InGa7AsP7 (Pm, No. 6) (middle one of the dopant pairs) was studied in MS-B86bl (remark: doubtful: it includes the strain energy of another functional's geometry), where its energy of the pair relative to the two isolated defects equals 0.089 eV. Within rev-vdW-DF2, Pb at the Hf position in Hf2Si (I4/mcm, No. 140) (on 1 of 16 sublattice sites) is found to have a DOS within ~0.4 eV of EF of 0.495 states/eV per atom. PdNi5 (P-6m2, No. 187) was studied in HISS (remark: doubtful: the run may have ended in a false, metastable or unconverged electronic or spin state), where its net spin moment equals 0.85 Bohr magnetons per atom. Ag2CuIn4 (C2/m) was studied in PBEsol, where its bulk modulus B equals 72 GPa. P at the As position in CaTaAs2 (R-3m, No. 166) (on 1 of 14 sublattice sites) was studied in HSE06, where its DOS within ~0.4 eV of EF equals 0.351 states/eV per atom. Within HLE17, the BaAgBiS3 (100) surface (P21/m, No. 11) (8.2 Å thick) is found to have a theoretical band gap of 0.64 eV. CaRuB (P4/nmm) was studied in PET-OMat-S (machine-learned potential), where its ΔEf equals -0.29 eV/atom. Within PET-OMAD-S (machine-learned potential), Ba4TeSeI2 (Cmmm, No. 65) is found to have a volume of 38.6 Å³ per atom.